Computed values

Within r2SCAN meta-GGA, an excess helium atom in a-Ti<sub>35</sub>Al<sub>15</sub>N<sub>50</sub> (averaged over supercells, most stable site in each) (remark: a most stable site has a host atom moved to another place, and a lower one may have been missed; a learned potential made the glass) is found to have a nearest-neighbour distance of He of 2.39 Å and a He coordination number of 12.3.
an excess helium atom in a-Ta<sub>36</sub>Si<sub>14</sub>N<sub>50</sub> (averaged over supercells, most stable site in each) was studied in r2SCAN meta-GGA (remark: a most stable site has a host atom moved to another place, and a lower one may have been missed; a learned potential made the glass), where its nearest-neighbour distance of He equals 2.36 Å and its He coordination number equals 9.